Computed values

Ca₄LaSe₅ (I4/mmm) | DFT-PBEsol | minimum optical phonon frequency ω_min at the Γ point (imaginary modes negative): 45.23 cm^-1
H-type lanthanum pyrosilicate, neutral vacancy on the La sublattice (V_{La}) (site 1 of 4), 44-atom cell, chemical potentials of the pure elements | DFT-PBEsol | ΔEf: 14.88 eV
MgHg₂STeSe (P1) | PET-OMat-S+D3(BJ) (machine-learned potential) | polycrystalline shear modulus in the Voigt-Reuss-Hill approximation: 13.11 GPa | E_VRH: 35.93 GPa | ΔH_mix relative to MgHg₂STe₂ (Cm) and MgHg₂SSe₂ (Cm): -10.05 meV atom⁻¹ | isotropic Poisson ratio (VRH): 0.371 | polycrystalline longitudinal sound velocity: 3.159 km/s | transverse sound velocity vt of the polycrystalline aggregate: 1.432 km/s
ScZrIn, (100)-cut slab, roughly 8 Å in thickness, outermost In sites occupied by Ga | DFT-PBEsol | electronic DOS in a window of about ±0.2 eV centered on the Fermi energy: 1.137 states/eV per atom
Co₄PdSe₈ (I4̄m2), neutral vacancy on the Co sublattice (V_{Co}), 26 atoms/cell | r²SCAN+rVV10 | electronic DOS in a window of about ±0.4 eV centered on the Fermi energy: 0.521 states/eV per atom
Pb₄SnSSe₄ (C2/m) | HISS | calculated Eg (direct): 0.643 eV
Ni₂CuTe₂S₄ (Cm) | SG4 | electronic DOS in a window of about ±0.4 eV centered on the Fermi energy: 0.560 states/eV per atom
wolframite-type magnesium molybdate | DFT (r2SCAN) | lattice parameter a: 4.683 Å | b: 5.693 Å | unit-cell edge length c: 4.888 Å | mass density: 4.696 g/cm³ | avg. NN distance rNN: 1.858 Å | mean bond length at the Mg site for 6-fold coordination: 2.091 Å
V2CGe (R3m), neutral C vacancy, 28-atom cell | DFT (LDA) | electronic DOS in a window of about ±0.4 eV centered on the Fermi energy: 0.648 states/eV per atom
MoNi₃ (Pm3̄n), neutral vacancy on the Mo sublattice (V_{Mo}), 32 atoms/cell | DFT (r2SCAN) | average outward relaxation of the first-neighbor shell around the defect: 0.019 Å | max. displacement of host atoms: 0.028 Å
Sr₂FeNiO₆ (Fm3̄m), Mn at the Fe position (Mn_{Fe}), 1 out of 4 | DFT (r2SCAN) (remark: doubtful) | spin polarisation near the Fermi level: -3.37 % | total magnetic moment per cell: 16.14 μB
MnP-type molybdenum monoarsenide | MACE-MPA-0 (machine-learned potential) | polycrystalline shear modulus in the Voigt-Reuss-Hill approximation: 107.0 GPa | E_VRH: 271.5 GPa | isotropic Poisson ratio (VRH): 0.269 | polycrystalline longitudinal sound velocity: 6.217 km/s | transverse sound velocity vt of the polycrystalline aggregate: 3.497 km/s | θD^el: 457.7 K
HfSn3S4Se4 (Cm), sheet, 2 layers | DFT (LDA) (remark: doubtful) | VBM depth below vacuum: 6.35 eV
ordered GdTa₀.₅Nb₀.₅O₄ (P2) | DFT-PBEsol | maximum site-projected spin moment: 6.784 μB | ΔH_mix relative to GdTaO₄ (P2/c) and GdNbO₄ (P2/c): 0.140 meV atom⁻¹
Co₂CuAl₄ (I4/mmm), (101)-oriented surface, film thickness 11.0 Å | DFT (r2SCAN) | avg. NN distance rNN: 2.495 Å | slab thickness between the outermost nuclei: 10.16 Å | shortest interatomic contact: 2.288 Å
Ir₂NiO₆ (P4₂/mnm), (001)-oriented surface, film thickness 4.6 Å | hybrid DFT (HSE06) | net spin moment: 0.22 μB per atom
Ba₃Zr₂TiO₉ (P3̄m1), neutral Ba self-interstitial (Baᵢ), 30 atoms/cell | hybrid DFT (HSE06) | calculated widest DOS gap near the Fermi level EF: 3.346 eV | calculated HOMO-LUMO energy gap ΔEHL: 0.000 eV
Mg₃CuAl₃Ge₂ (P6̄2m) | r²SCAN+D3(BJ) | electronic DOS in a window of about ±0.2 eV centered on the Fermi energy: 0.280 states/eV per atom
Pd₂Cu₁₃ (P1̄), Pt at the Pd position (Pt_{Pd}), 1 out of 4 | hybrid DFT (HSE06) | substitution energy: -0.12 eV
AuAgCuIn (P3m1), neutral Ag vacancy, 36-atom cell, from the pure elements | DFT-PBEsol | ΔEf: 0.76 eV
YCu₆O₈ (Fm3̄m), N at the O position (N_{O}), 1 out of 32 | r²SCAN+D3(BJ) | electronic DOS in a window of about ±0.4 eV centered on the Fermi energy: 0.434 states/eV per atom
RuIr₃ (P6̄m2), Pt at the Ir position (Pt_{Ir}) (next to 12 Ir), 1 out of 27 | DFT (r2SCAN) | electronic DOS in a window of about ±0.4 eV centered on the Fermi energy: 1.002 states/eV per atom
Sr2SnO4 (Pbam), neutral Sr interstitial, 28-atom cell, from the pure elements | DFT (LDA) (remark: doubtful: it includes the strain energy of another functional's geometry) | ΔEf: 2.30 eV
Zn₂In₂O₅ (R3m) | DFT-PBEsol | calculated Eg (direct): 0.782 eV